| Formula | Symmetry | System | Functional | Remark | Result |
|---|---|---|---|---|---|
| Be5Sc | P6/mmm | - | r²SCAN | - | density of states within about 0.2 eV of the Fermi level 0.257 states/eV per atom; Drude plasma energy (mean over directions) 5.433 eV; Drude plasma energy (in the basal plane) 5.381 eV; Drude plasma energy (along c) 5.534 eV; resistivity times mean free path, ρλ (mean over directions) 11.73 10⁻¹⁶ Ω m²; resistivity times mean free path, ρλ (in the basal plane) 11.74 10⁻¹⁶ Ω m² |
| Cu2InSnSb2 | R3m | on the lattice of Au2InSnSb2 | HISS | doubtful: it relaxed to a cell whose proportions differ from the given one's by over 8% | density of states within about 0.2 eV of the Fermi level 0.377 states/eV per atom |
| BeTe | Fm-3m | - | DFT-LDA | - | density of states within about 0.2 eV of the Fermi level 0.306 states/eV per atom; mean Fermi velocity 6.670 10⁵ m/s |
| LaZn3Ga | I4mm | - | r2SCAN+rVV10 | - | density of states within about 0.2 eV of the Fermi level 0.373 states/eV per atom |